## trigonal AlGeHSr [P3m1, #156], +2% biaxial strain in the (10-10) plane
MS2 results
conduction-band effective mass: 0.25 m_0

## Ba2SiSe2S2 [P21/m]
r2SCAN50 results
calculated lowest direct band-gap energy E_dir: 6.007 eV